DFT results

formula	symmetry	method	remark	energy of mixing from BaSrTi2O6 and BaCaTi2O6 in the Cm structure [meV/atom]
ordered Ba0.5Sr0.25Ca0.25TiO3	Imm2	HSEsol	doubtful: it includes the strain energy of another functional's geometry	0.771